We ran r²SCAN+rVV10 on tetragonal CaHI(001) on top of tetragonal Ba<sub>3</sub>In<sub>2</sub>O<sub>6</sub>(001) and found that its work of interfacial separation is 0.277 J m⁻², its shortest interatomic distance across the interface is 3.74 angstrom and its potential step due to the interface dipole is -0.0235 eV.
When Fm-3m KF(100) on R-3m RbNdO2(10-14) is calculated with r²SCAN+rVV10, the work of interfacial separation is 0.812 J m⁻², the shortest interatomic distance across the interface is 2.56 angstrom and the potential step due to the interface dipole is -0.318 eV.
We ran r²SCAN+rVV10 on rhombohedral CaPdF<sub>6</sub>(11-20) on top of rhombohedral InF<sub>3</sub>(11-20), coincidence cell 2 and found that its work of interfacial separation is 1.48 J m⁻², its shortest interatomic distance across the interface is 2.15 angstrom and its potential step due to the interface dipole is -0.476 eV.
We ran r²SCAN+rVV10 on F-43m CdS(110) on Fm-3m PbS(110), fit 2 and found that its work of interfacial separation is 0.883 J m⁻², its shortest interatomic distance across the interface is 2.57 angstrom and its potential step due to the interface dipole is 0.691 eV.
When hexagonal TaS<sub>2</sub>(0001) on top of tetragonal Ta<sub>2</sub>Ni(110), coincidence cell 2 is calculated with r²SCAN+rVV10, the work of interfacial separation is 3.20 J m⁻², the shortest interatomic distance across the interface is 2.35 angstrom and the contact potential difference is 2.07 eV.
We ran r²SCAN+rVV10 on tetragonal TiAl(110) on top of cubic CaS(100) (remark: this method failed a lab check: work of separation) and found that its work of interfacial separation is 1.43 J m⁻².
When cubic GaP(110) on top of cubic CeO<sub>2</sub>(110) is calculated with r²SCAN+rVV10, the work of interfacial separation is 1.46 J m⁻², the shortest interatomic distance across the interface is 1.91 angstrom and the potential step due to the interface dipole is 2.27 eV.
When tetragonal In(101) on top of rhombohedral MoS<sub>2</sub>(0001) is calculated with r²SCAN+rVV10 (remark: this method failed a lab check: work of separation), the work of interfacial separation is 0.534 J m⁻².
We ran r²SCAN+rVV10 on rhombohedral BaTiF<sub>6</sub>(01-12) on top of rhombohedral Sr<sub>2</sub>NI(10-14) and found that its work of interfacial separation is 0.775 J m⁻², its shortest interatomic distance across the interface is 1.79 angstrom and its potential step due to the interface dipole is 0.556 eV.
When cubic TaC(100) on top of cubic ScPt<sub>3</sub>(100) is calculated with r²SCAN+rVV10, the work of interfacial separation is 2.96 J m⁻², the shortest interatomic distance across the interface is 2.28 angstrom and the contact potential difference is -1.75 eV.
We ran r²SCAN+rVV10 on tetragonal MgF<sub>2</sub>(101) on top of orthorhombic LaGaO<sub>3</sub>(110), coincidence cell 3 and found that its work of interfacial separation is 1.25 J m⁻², its shortest interatomic distance across the interface is 1.98 angstrom and its potential step due to the interface dipole is 1.24 eV.
When cubic PbS(100) on top of SnSe(010) (Cmcm) is calculated with r²SCAN+rVV10, the work of interfacial separation is 0.538 J m⁻², the shortest interatomic distance across the interface is 3.32 angstrom and the potential step due to the interface dipole is -0.128 eV.
When trigonal Nd<sub>2</sub>O<sub>3</sub>(01-11) on top of monoclinic PbTi<sub>3</sub>O<sub>7</sub>(001), coincidence cell 4 is calculated with r²SCAN+rVV10, the work of interfacial separation is 1.93 J m⁻², the shortest interatomic distance across the interface is 1.88 angstrom and the potential step due to the interface dipole is -1.63 eV.
We ran r²SCAN+rVV10 on the Ru(0001)/orthorhombic perovskite-type CaSnO<sub>3</sub>(001) interface (remark: this method failed a lab check: a work of adhesion's change between two substrates) and found that its work of separation (WoS) is 2.28 J m⁻², its work of adhesion (capped at twice the metal surface energy) is 2.28 J m⁻² and its contact angle is 107 degrees.
When cubic BaZrO<sub>3</sub>(110) on top of rhombohedral ZnTiO<sub>3</sub>(10-14) is calculated with r²SCAN+rVV10, the work of interfacial separation is 1.68 J m⁻², the shortest interatomic distance across the interface is 1.87 angstrom and the potential step due to the interface dipole is -1.24 eV.
When hexagonal BeO(10-10) on top of rhombohedral LiRhO<sub>2</sub>(0001) is calculated with r²SCAN+rVV10, the work of interfacial separation is 0.845 J m⁻², the shortest interatomic distance across the interface is 1.89 angstrom and the potential step due to the interface dipole is 0.527 eV.
We ran r²SCAN+rVV10 on cubic BaSe(100) on top of cubic InSb(100) and found that its work of interfacial separation is 0.568 J m⁻², its shortest interatomic distance across the interface is 2.77 angstrom and its potential step due to the interface dipole is -1.39 eV.
When Pm-3m BaNbO3(100) on Fm-3m VN(100) is calculated with r²SCAN+rVV10, the work of interfacial separation is 2.88 J m⁻², the shortest interatomic distance across the interface is 2.09 angstrom and the contact potential difference is -1.29 eV.
When Fm-3m CaF2(110) on R-3m RbSmO2(10-14) is calculated with r²SCAN+rVV10, the work of interfacial separation is 1.01 J m⁻², the shortest interatomic distance across the interface is 2.33 angstrom and the potential step due to the interface dipole is 0.710 eV.
We ran r²SCAN+rVV10 on cubic Al(111) on top of rhombohedral MgTiO<sub>3</sub>(0001) (remark: this method failed a lab check: work of separation) and found that its work of interfacial separation is 0.852 J m⁻².
When the Sn(100)/ζ-Fe2N-type V<sub>2</sub>C(111) interface is calculated with r²SCAN+rVV10, the work of separation (WoS) is 2.47 J m⁻², the work of adhesion (capped at twice the metal surface energy) is 1.19 J m⁻², the contact angle is 0 degrees and the interfacial distance is 1.63 angstrom.
We ran r²SCAN+rVV10 on cubic CaO(100) on top of tetragonal Ga<sub>2</sub>AsP(001) [zincblende (100)] and found that its work of interfacial separation is 0.907 J m⁻², its shortest interatomic distance across the interface is 1.94 angstrom and its potential step due to the interface dipole is -2.78 eV.
When tetragonal IrO<sub>2</sub>(101) on top of rhombohedral MgB<sub>9</sub>N(10-11) is calculated with r²SCAN+rVV10 (remark: this method failed a lab check: work of separation), the work of interfacial separation is 3.93 J m⁻².
We ran r²SCAN+rVV10 on 4H SiC(0001)B on top of monoclinic MnPS<sub>3</sub>(001), coincidence cell 2 and found that its work of interfacial separation is 0.561 J m⁻², its shortest interatomic distance across the interface is 2.38 angstrom and its potential step due to the interface dipole is 0.821 eV.
We ran r²SCAN+rVV10 on Fm-3m NaCl(100) on P-4m2 Si3Ge(110) [diamond structure (100)] and found that its work of interfacial separation is 0.318 J m⁻², its shortest interatomic distance across the interface is 3.10 angstrom and its potential step due to the interface dipole is -0.250 eV.
We ran r²SCAN+rVV10 on trigonal Si<sub>3</sub>N<sub>4</sub>(10-10) on top of orthorhombic BiGaO<sub>3</sub>(001) and found that its work of interfacial separation is 2.34 J m⁻², its shortest interatomic distance across the interface is 1.65 angstrom and its potential step due to the interface dipole is 1.49 eV.
We ran r²SCAN+rVV10 on TiO<sub>2</sub>(112) (I4<sub>1</sub>/amd) on top of cubic ZnS(100), coincidence cell 2 and found that its work of interfacial separation is 1.17 J m⁻², its shortest interatomic distance across the interface is 2.00 angstrom and its potential step due to the interface dipole is -0.837 eV.
We ran r²SCAN+rVV10 on Cmcm YSi(010) on P42/mnm GeO2(100) (remark: this method failed a lab check: work of separation) and found that its work of interfacial separation is 2.54 J m⁻².
When trigonal Mg<sub>3</sub>Sb<sub>2</sub>(0001) on top of orthorhombic Sb<sub>2</sub>S<sub>3</sub>(100) is calculated with r²SCAN+rVV10, the work of interfacial separation is 0.582 J m⁻², the shortest interatomic distance across the interface is 2.46 angstrom and the potential step due to the interface dipole is -1.15 eV.
We ran r²SCAN+rVV10 on Fm-3m Au(100) on P-4m2 InGaP2(001) [zincblende (100)], fit 4 (remark: this method failed a lab check: work of separation) and found that its work of interfacial separation is 1.42 J m⁻².
When cubic GaP(110) on top of orthorhombic FeP<sub>2</sub>(101) is calculated with r²SCAN+rVV10, the work of interfacial separation is 1.60 J m⁻², the shortest interatomic distance across the interface is 2.18 angstrom and the potential step due to the interface dipole is -0.150 eV.
We ran r²SCAN+rVV10 on Fm-3m K2S(110) on P63/mmc Mg3BN3(10-10) and found that its work of interfacial separation is 1.01 J m⁻², its shortest interatomic distance across the interface is 2.42 angstrom and its potential step due to the interface dipole is -0.655 eV.